compound & symmetry & case & theory & remark & magnetic moment [μB/atom] & lab value \\
\hline
Sr2FeTaO6 & P4/mmm & - & r2SCAN+SOC & - & 0.47 & - \\
YbFeIn$_2$ & Cmcm, #63 & - & GGA-PBEsol & - & 0.50 & - \\
GdBi2O4Cl & P4/mmm & -2% biaxial strain in the (001) plane & HSE06 hybrid DFT & - & 0.88 & - \\
Rb$_2$ReF$_6$ & P-3m1, #164 & constrained to the K$_2$ReF$_6$ lattice & AM05 & - & 0.33 & - \\
VPd$_5$ & Cmmm, #65 & -2.4% equibiaxial strain in (100), other strain components zero & GGA-PBEsol & - & 0.04 & - \\
FeCuSe$_3$ & R-3, #148 & - & HSEsol & - & 0.00 & - \\
Ti2CrIr2CuGa2 & P-4m2 & +1.5% uniaxial strain along [100] & vdW-DF & - & 0.16 & - \\
Mn$_5$AlSi$_4$ & P4/mmm, #123 & - & r2SCAN meta-GGA & - & 0.67 & - \\
TaVSi$_6$C$_8$ & Pm, #6 & ε_[100] = +3%, uniaxial & GGA-PBEsol & - & 0.00 & - \\
MnFe$_2$PtNi$_4$ & P4/mmm, #123 & - & HSE06 hybrid DFT & - & 1.68 & - \\
Co$_4$Ni$_5$Pt & Amm2, #38 & sheared by +1.8% between the [100] and [001] axes & GGA-PBEsol & - & 1.03 & - \\
MgMnSe2 & P-4m2 & at 3 GPa & PBEsol+SOC & - & 1.25 & - \\
CaCoNiSi$_2$ & I-4m2, #119 & constrained to the CaCoNiGe$_2$ lattice & GGA-PBEsol & - & 0.11 & - \\
CoPd$_4$Al$_5$ & P4/mmm, #123 & - & PBEsol+SOC & - & 0.06 & - \\
NiLi$_2$Mn$_2$O$_6$ & R3, #146 & - & B1WC & - & 0.18 & - \\
CoNi$_3$Se$_4$ & P-43m, #215 & -1.5% equibiaxial strain in (110), other strain components zero & HSE06 hybrid DFT & doubtful & 0.12 & - \\
Co$_3$PtCu$_3$ & R3m, #160 & - & WC & - & 0.73 & - \\
Fe$_3$Sn$_2$Ge & P6/mmm, #191 & magnetic moments in a 120° arrangement & DFT-LDA & - & 0.00 & - \\
fcc elemental iron & - & ε_[110] = -1.5%, uniaxial & LDA (VWN) & - & 2.42 & Fe (fcc, Fm-3m): saturation moment per atom = 2.5 μB (film, metastable fcc, epitaxial, high-spin, lattice constant 3.65 A) \\
YTiTa$_2$O$_8$ & I-4, #82 & - & r2SCAN meta-GGA & - & 0.08 & - \\
Co$_2$NiGeSi$_2$ & P4/mmm, #123 & - & PBEsol+SOC & - & 0.13 & - \\
SnV$_3$S$_5$Te$_3$ & P3m1, #156 & - & rev-vdW-DF2 & - & 0.19 & - \\
Fe$_6$GaMg & P4/mmm, #123 & - & GGA-PBEsol & - & 1.77 & - \\
BaCa$_2$CuSi$_2$O$_8$ & P-3m1, #164 & - & HSE06 hybrid DFT & - & 0.07 & - \\
RuCo$_2$NiAl$_2$ & P3m1, #156 & - & r2SCAN meta-GGA & - & 0.42 & - \\
Gd3Te2F4 & I4/mmm & - & GGA-PBEsol & - & 2.24 & - \\
VPt$_2$Al$_4$ & R-3m, #166 & - & HISS & not the ground state & 0.00 & - \\
infinite-layer LaNiO$_2$ & - & P = 15 GPa & vdW-DF-cx & - & 0.00 & - \\
PtCo$_3$Ni & R3m, #160 & - & r2SCAN meta-GGA & - & 1.31 & - \\
MnCo$_5$Tl$_6$ & Cmmm, #65 & - & GGA-PBEsol & - & 0.63 & - \\
Co$_3$Pt$_2$PdNi$_2$ & Pmmm, #47 & - & optB88-vdW & - & 0.99 & - \\
Zn$_3$FeS$_4$ & I-42m, #121 & - & GGA-PBEsol & - & 0.50 & - \\